Simulation summary

| Formula | Space group | Functional | DD-r²SCANH direct–fundamental gap difference Eg,dir − Eg [eV] |
|---|---|---|---|
| InZn2AgTe4 | I-4 | DD-r2SCANH with spin-orbit coupling | 0.00 |
| MoZrO5 | C2/c | DD-r2SCANH with spin-orbit coupling | 0.04 |
| Mg5BaSb4 | P-3m1 | DD-r2SCANH with spin-orbit coupling | 0.91 |
| titanite-type AlCaSiO4F | - | DD-r2SCANH | 0.00 |
| VBaN2 | Cmce | DD-r2SCANH with spin-orbit coupling | 0.18 |
| Ti4Ag2O9 | C2/m | DD-r2SCANH with spin-orbit coupling | 0.02 |
| As2O3 | P21 | DD-r2SCANH with spin-orbit coupling | 0.14 |
| GaBe2CuTe4 | I-4 | DD-r2SCANH with spin-orbit coupling | 0.22 |